Simulation summary

Y3Co (space group Pnma), (001) surface, 9.3 Å film; DFT-r2SCAN; mean density of states in a window of roughly ±0.2 eV centred on E$_F$ 1.241 states/eV per atom
PdAu4Ag4 (space group I4/mmm), (001) surface, 8.0 Å film; optPBE-vdW (remark: doubtful: the k-mesh, or the interpolation on it, may be too coarse); mean density of states in a window of roughly ±0.2 eV centred on E$_F$ 0.318 states/eV per atom
(110)-oriented intermetallic Hf$_3$Zn$_2$ surface (space group No. 123), film 9.1 angstroms in thickness; vdW-DF2; mean density of states in a window of roughly ±0.2 eV centred on E$_F$ 0.993 states/eV per atom
(110)-oriented intermetallic Ti$_3$Ru$_2$ surface (space group No. 123), film 6.5 angstroms in thickness; r2SCAN+D3(BJ)-ATM; mean density of states in a window of roughly ±0.2 eV centred on E$_F$ 0.841 states/eV per atom
(110)-oriented intermetallic Sc$_2$FeIn surface (space group No. 123), film 4.5 angstroms in thickness; DFT-PBEsol; mean density of states in a window of roughly ±0.2 eV centred on E$_F$ 0.934 states/eV per atom
manganese iron boride (Mn$_2$FeB$_2$) (space group No. 127), (101) surface, film 7.7 angstroms in thickness; DFT-PBEsol; mean density of states in a window of roughly ±0.2 eV centred on E$_F$ 0.803 states/eV per atom; spin polarization around the Fermi energy 15.56 %; largest on-site spin moment 2.918 μ_B
(001)-oriented intermetallic Hf$_2$Sn surface (space group No. 139), film 4.8 angstroms in thickness; DFT-r2SCAN; mean density of states in a window of roughly ±0.2 eV centred on E$_F$ 1.390 states/eV per atom
intermetallic V$_5$Ir (space group No. 65); DFT-PBEsol; mean density of states in a window of roughly ±0.2 eV centred on E$_F$ 0.772 states/eV per atom
(100)-oriented intermetallic LaScTiIr$_2$ surface (space group No. 119), film 8.5 angstroms in thickness; DFT-HSE06; mean density of states in a window of roughly ±0.2 eV centred on E$_F$ 0.711 states/eV per atom
(100)-oriented intermetallic Ag$_4$Zn$_5$ surface (space group No. 139), film 16.5 angstroms in thickness; DFT-PBEsol; mean density of states in a window of roughly ±0.2 eV centred on E$_F$ 0.301 states/eV per atom
copper cobalt sulfide (CuCoS$_2$), slab model of the (11$\bar{2}$0) surface, ca. 12 Å thick, in the ordered crystal's own setting, outermost Co sites occupied by Zn; DFT-r2SCAN; mean density of states in a window of roughly ±0.2 eV centred on E$_F$ 0.449 states/eV per atom
NbCuAl (space group I4mm); r2SCAN+SOC; mean density of states in a window of roughly ±0.2 eV centred on E$_F$ 0.411 states/eV per atom; Fermi-surface average of v$_F$ 4.997 10⁵ m/s
(101)-oriented intermetallic Nb$_2$Pt surface (space group No. 140), film 12.0 angstroms in thickness; DFT-PBEsol (remark: doubtful: this method may have relaxed the cell to another structure than the given one); mean density of states in a window of roughly ±0.2 eV centred on E$_F$ 1.146 states/eV per atom
(001)-oriented intermetallic Au$_5$Cu$_4$ surface (space group No. 139), film 3.6 angstroms in thickness; DFT-PBEsol (remark: doubtful); mean density of states in a window of roughly ±0.2 eV centred on E$_F$ 0.421 states/eV per atom
intermetallic Li$_2$AuSn$_2$ (space group No. 141); DFT-HSE06; mean density of states in a window of roughly ±0.2 eV centred on E$_F$ 0.234 states/eV per atom
MgTiZn2, (110) film, about 9 Å thick, with Al for the outermost Mg; DFT-r2SCAN; mean density of states in a window of roughly ±0.2 eV centred on E$_F$ 0.563 states/eV per atom
YbPd2Si (space group Pnma), (010) surface, 10.3 Å film; HISS; mean density of states in a window of roughly ±0.2 eV centred on E$_F$ 0.360 states/eV per atom
Co2PtPd (space group P4/mmm), (110) surface, 9.3 Å film; DFT-HSE06 (remark: doubtful: the cells may be in different spin or electronic states, so their differences needn't come from the stated change); mean density of states in a window of roughly ±0.2 eV centred on E$_F$ 0.313 states/eV per atom; spin polarization around the Fermi energy -15.64 %; largest on-site spin moment 2.614 μ_B
Mg2Y3In (space group P-3m1), (10-10) surface, 9.1 Å film; DFT-PBEsol; mean density of states in a window of roughly ±0.2 eV centred on E$_F$ 1.201 states/eV per atom
intermetallic LaAu$_2$AgAl$_2$ (space group No. 164); DFT-PBEsol; mean density of states in a window of roughly ±0.2 eV centred on E$_F$ 0.510 states/eV per atom; modulus of rigidity (Hill average) 42.04 GPa; E$_{VRH}$ 110.6 GPa; elastic stiffness c11 179.4 GPa; elastic stiffness c12 85.51 GPa; elastic stiffness c13 67.29 GPa
(10$\bar{1}$0)-oriented intermetallic Sr$_3$PdSn$_3$Bi$_2$ surface (space group No. 189), film 14.1 angstroms in thickness; DFT-HSE06; mean density of states in a window of roughly ±0.2 eV centred on E$_F$ 0.238 states/eV per atom
dicobalt nitride (Co$_2$N) (space group No. 58), (100) surface, film 10.6 angstroms in thickness; WC (remark: doubtful: the average over energy may be far from the value at the Fermi level itself, and can even change the other way); mean density of states in a window of roughly ±0.2 eV centred on E$_F$ 0.993 states/eV per atom
manganese boride (Mn$_3$B$_4$) (space group No. 71), (100) surface, film 4.4 angstroms in thickness; DFT-r2SCAN; mean density of states in a window of roughly ±0.2 eV centred on E$_F$ 0.498 states/eV per atom; spin polarization around the Fermi energy -31.63 %; largest on-site spin moment 3.599 μ_B
(11$\bar{2}$0)-oriented intermetallic Co$_2$AuCu$_3$Sn$_6$ surface (space group No. 149), film 3.5 angstroms in thickness; DFT-PBEsol; mean density of states in a window of roughly ±0.2 eV centred on E$_F$ 0.806 states/eV per atom
intermetallic Nb$_3$Au$_2$ (space group No. 139); vdW-DF2; mean density of states in a window of roughly ±0.2 eV centred on E$_F$ 0.729 states/eV per atom
tantalum sulfide (TaS$_5$) (space group No. 11), ultrathin sheet, number of layers: 1; HSE06+D3(BJ); mean density of states in a window of roughly ±0.2 eV centred on E$_F$ 0.214 states/eV per atom
ScOsGe (space group P-62m); DFT-HSE06; mean density of states in a window of roughly ±0.2 eV centred on E$_F$ 0.131 states/eV per atom
intermetallic Sr$_2$Pt$_2$Al$_3$ (space group No. 12); DFT (LDA); mean density of states in a window of roughly ±0.2 eV centred on E$_F$ 0.420 states/eV per atom
AsS$_2$Y$_3$ (space group No. 164); DFT-r2SCAN; mean density of states in a window of roughly ±0.2 eV centred on E$_F$ 0.362 states/eV per atom
ytterbium iron germanide (YbFe$_2$Ge$_2$) (space group No. 139); DFT-PBEsol (remark: doubtful); mean density of states in a window of roughly ±0.2 eV centred on E$_F$ 1.631 states/eV per atom; spin polarization around the Fermi energy -40.53 %
intermetallic TiNi$_2$Al$_5$ (space group No. 139); HSE12s; mean density of states in a window of roughly ±0.2 eV centred on E$_F$ 0.225 states/eV per atom
intermetallic TiCr$_2$, slab model of the (10$\bar{1}$0) surface, ca. 8 Å thick, outermost chromium exchanged for iron; DFT-r2SCAN (remark: doubtful); mean density of states in a window of roughly ±0.2 eV centred on E$_F$ 1.058 states/eV per atom; spin polarization around the Fermi energy -4.22 %; largest on-site spin moment 2.515 μ_B